First-principles data

- BaLu2S4 (Pnma): r²SCAN shear modulus G 39 GPa, modulus of elasticity 98.2 GPa
- tetragonal Ca-Hg compound CaHg8 (No. 139): the RPA on formation and cohesion (on r²SCAN's orbitals) E_coh (RPA) 0.75 eV atom⁻¹, formation energy from exact exchange plus RPA correlation (EXX+RPA) -0.22 eV atom⁻¹
- tetragonal gadolinium cobalt carbide (GdCoC) (No. 131), (001) facet: r²SCAN vacuum work function 2.37 eV
- orthorhombic titanium tin carbide (Ti3SnC) (No. 63): r²SCAN net magnetization 0.00 μ_B/atom
- orthorhombic Y-Ir-Al compound YIrAl (No. 62): PBEsol formation enthalpy -0.92 eV atom⁻¹
- Al2GeTe (I-42d): HSE06 calculated minimum direct band gap 1.63 eV, calculated band gap with SOC 1.46 eV
- orthorhombic calcium cobalt ruthenium boride (CaCoRu2B2) (No. 65): r²SCAN (remark: not an altermagnet) maximum spin polarization of the current over all directions 0.00 %, max. AM spin splitting 0.00 eV, average altermagnetic (AM) splitting of opposite-spin bands 0.000 eV
- Ca2NiAlO5 (Ima2): r²SCAN K0 147 GPa
- tetragonal calcium zirconium nitride (CaZrN2) (No. 141), temperature: 1600: PET-MAD corrected by r²SCAN, by classical dynamics at 300 K linear thermal expansion coefficient at 300 K from molecular dynamics with a DFT-corrected potential 8.7 ppm/K
- CuAuSn (I4/mmm), (001) surface: PBEsol surface energy 0.83 J/m²
- orthorhombic Cu2MgSiSeS3 (No. 31): r²SCAN+rVV10 calculated E_gap 1.95 eV
- cubic potassium calcium chloride (KCaCl3) (No. 221), (210) facet: r²SCAN+rVV10 (remark: perhaps lowered by a distortion) surface energy 0.32 J/m²